Simulation summary

C on Si's site in VSi2 (P6222) was studied in RPBE (remark: not checked against measurements), where its formation energy relative to the most stable C site in the extreme Si-rich limit, where a native defect has zero formation energy equals 2.05 eV. The rearranged defect that began as C on Al's site in AlNi (No. 221) was studied in r2SCAN (remark: not checked against measurements; a host atom left its site as it relaxed), where its formation energy relative to the most stable C site in the extreme Ni-rich limit, where a native defect has zero formation energy equals 0.00 eV, its formation energy relative to the most stable C site in the extreme Al-rich limit, where a native defect has zero formation energy equals 1.12 eV and its ΔEf relative to the most stable C site (midpoint chemical potentials) equals 0.24 eV.